According to B3LYP-D4/C-PCM with no outer waters, aqueous [WOCl2(OH)(H2O)2] (distorted octahedral, doublet) has a length of the shortest W–Cl bond of 2.367 Å, a length of the longest tungsten–chlorine bond of 2.426 Å, a r(W-oxo) of 1.708 Å, a W–OH distance of 1.948 Å, a shortest W–O(aqua) bond length of 2.157 Å and a maximum W–O(water) bond length of 2.351 Å.